Simulation summary

Compound, Symmetry, Method, Result
TaPt8, I4/mmm, GFN1-xTB (tight binding), frequency of the lowest Γ-point optical mode (negative values denote imaginary frequencies) 69.05 1/cm
AlZn2LiO4, "I-42m, no. 121", PBEsol, frequency of the lowest Γ-point optical mode (negative values denote imaginary frequencies) 155.4 1/cm; average high-frequency dielectric constant 3.596; average lattice thermal conductivity at 300 K 22.96 W/m·K; phonon thermal conductivity κ_ph in the plane normal to c at 300 K 22.42 W/m·K; lattice thermal conductivity in the c direction at 300 K 24.05 W/m·K; average κ_L at 300 K (isotopically pure) 24.84 W/m·K
rhombohedral Ni3S2, -, MACE-MPA-0 (machine-learned potential), frequency of the lowest Γ-point optical mode (negative values denote imaginary frequencies) 147.1 1/cm
Sc2S3, C2/m, r2SCAN, frequency of the lowest Γ-point optical mode (negative values denote imaginary frequencies) 83.35 1/cm; average high-frequency dielectric constant 7.153; orientationally averaged refractive index in the long-wavelength limit 2.675